Computed values

formula	space group	case	functional	remark	result
Nb2Te3	P21/m	-	r2SCAN+D3(BJ)-ATM	-	electronic density of states near the Fermi level (within about 0.2 eV) 0.461 states/eV per atom
YGa3Al2	P-3m1	-	HSE06	-	electronic density of states near the Fermi level (within about 0.2 eV) 0.173 states/eV per atom
V11Ru(001) surface	Immm	12.5 Å thick	PBEsol	-	electronic density of states near the Fermi level (within about 0.2 eV) 1.312 states/eV per atom
HfTa5Mo4	P4/mmm	(101) surface, 9.5 Å film	r2SCAN+SOC	-	electronic density of states near the Fermi level (within about 0.2 eV) 0.990 states/eV per atom
MnSn(10-10) surface	P6/mmm	7.7 Å thick	PBEsol	-	electronic density of states near the Fermi level (within about 0.2 eV) 0.896 states/eV per atom; spin polarisation near the Fermi level 8.56 %; maximum site-projected spin moment 2.815 μB
WRu2Al(110) surface	Fm-3m	4.3 Å thick	PBEsol	-	electronic density of states near the Fermi level (within about 0.2 eV) 0.529 states/eV per atom
MoFePtNi(100) surface	I-4m2	7.2 Å thick	PBEsol	-	electronic density of states near the Fermi level (within about 0.2 eV) 1.033 states/eV per atom; spin polarisation near the Fermi level -16.00 %; maximum site-projected spin moment 2.668 μB
V4WRu	Cmmm	(100) surface, 10.5 Å film	PBEsol	-	electronic density of states near the Fermi level (within about 0.2 eV) 0.858 states/eV per atom
Y3CoAl3Sn2	P-62m	-	r2SCAN+rVV10	-	electronic density of states near the Fermi level (within about 0.2 eV) 0.317 states/eV per atom
Ti4InBiN2(11-20) surface	P-6m2	6.4 Å thick	r²SCAN	-	electronic density of states near the Fermi level (within about 0.2 eV) 0.630 states/eV per atom
Nb5Cr4Fe(110) surface	P4/mmm	6.5 Å thick	HSE03	-	electronic density of states near the Fermi level (within about 0.2 eV) 0.625 states/eV per atom; spin polarisation near the Fermi level -20.22 %; maximum site-projected spin moment 3.235 μB
IrCo	R-3m	-	r²SCAN	-	electronic density of states near the Fermi level (within about 0.2 eV) 0.983 states/eV per atom; average band velocity magnitude at E_F 4.073 10⁵ m/s; spin polarisation near the Fermi level -27.22 %; maximum site-projected spin moment 2.009 μB
SrMg2Rh(11-20) surface	R3m	9.2 Å thick	r²SCAN	-	electronic density of states near the Fermi level (within about 0.2 eV) 0.534 states/eV per atom
Rh2PdZn3	P4/mmm	(110) surface, 8.4 Å film	HSE06	doubtful	electronic density of states near the Fermi level (within about 0.2 eV) 0.366 states/eV per atom
TaNb2C2	R-3m	-	rev-vdW-DF2	-	electronic density of states near the Fermi level (within about 0.2 eV) 0.379 states/eV per atom
Pt3Ni7(110) surface	C2/m	14.0 Å thick	r²SCAN	-	electronic density of states near the Fermi level (within about 0.2 eV) 0.986 states/eV per atom; spin polarisation near the Fermi level -68.84 %; maximum site-projected spin moment 0.992 μB
Ca4PtAu	-	(001) film, thickness t ≈ 11 Å (ordered-cell indices), Eu substitution at the outermost Ca sites	HSE06	-	electronic density of states near the Fermi level (within about 0.2 eV) 0.512 states/eV per atom; spin polarisation near the Fermi level 6.24 %; maximum site-projected spin moment 6.976 μB
LaZn4	Cmcm	(110) surface, 21.3 Å film	HSE06	doubtful	electronic density of states near the Fermi level (within about 0.2 eV) 0.462 states/eV per atom
Y3PdAg2	P4/mmm	(110) surface, 10.0 Å film	vdW-DF3-opt2	-	electronic density of states near the Fermi level (within about 0.2 eV) 0.842 states/eV per atom
VNi	P4/nmm	-	MVS	-	electronic density of states near the Fermi level (within about 0.2 eV) 0.742 states/eV per atom; average band velocity magnitude at E_F 3.048 10⁵ m/s
RhPdO2(10-10) surface	R-3m	5.2 Å thick	HSE06	-	electronic density of states near the Fermi level (within about 0.2 eV) 0.285 states/eV per atom
Cu3BiSe4(110) surface	Pmn2_1	10.4 Å thick	HSE06	-	electronic density of states near the Fermi level (within about 0.2 eV) 0.485 states/eV per atom
Pt4CuAl3(100) surface	Fmmm	7.9 Å thick	PBEsol	-	electronic density of states near the Fermi level (within about 0.2 eV) 0.355 states/eV per atom
α-Fe(110) surface	-	7.9 Å thick	PBEsol	-	electronic density of states near the Fermi level (within about 0.2 eV) 1.236 states/eV per atom; spin polarisation near the Fermi level 21.96 %; maximum site-projected spin moment 2.417 μB; MAE per atom (> 0 for easy axis) 0.134 meV per atom; magnetocrystalline anisotropy constant times film thickness, K·t (positive for an easy axis) 1.572 mJ/m²; orbital moment m_orb of the most strongly magnetic element 0.046 μB
Hf4ZrC5	I4/mmm	(110) surface, 9.2 Å film	r2SCAN+SOC	-	electronic density of states near the Fermi level (within about 0.2 eV) 0.138 states/eV per atom
Ba2CoN2(010) surface	C2/m	8.4 Å thick	PBEsol	-	electronic density of states near the Fermi level (within about 0.2 eV) 0.620 states/eV per atom; spin polarisation near the Fermi level -26.55 %; maximum site-projected spin moment 0.937 μB
Fe2CoPt3	-	(010) film, ~11 Å thick ({110} of the parent tetragonal lattice)	r²SCAN	-	electronic density of states near the Fermi level (within about 0.2 eV) 0.637 states/eV per atom; spin polarisation near the Fermi level -53.76 %; maximum site-projected spin moment 3.419 μB
D022 VPd3(100) surface	-	3.8 Å thick	PBEsol+SOC	not the ground state	electronic density of states near the Fermi level (within about 0.2 eV) 1.183 states/eV per atom; maximum site-projected spin moment 1.173 μB; magnitude of the largest atomic orbital magnetic moment 0.020 μB
SrZn2(11-20) surface	P6/mmm	11.1 Å thick	r2SCAN+SOC	-	electronic density of states near the Fermi level (within about 0.2 eV) 0.692 states/eV per atom
Ir3CoSi2(110) surface	Pmc2_1	6.9 Å thick	HSE06	-	electronic density of states near the Fermi level (within about 0.2 eV) 0.333 states/eV per atom; spin polarisation near the Fermi level 1.38 %; maximum site-projected spin moment 2.131 μB
Sc3RhAl3Sn2	P-62m	-	HISS	doubtful	electronic density of states near the Fermi level (within about 0.2 eV) 0.220 states/eV per atom
HfTaB4	P6/mmm	-	r²SCAN	-	electronic density of states near the Fermi level (within about 0.2 eV) 0.205 states/eV per atom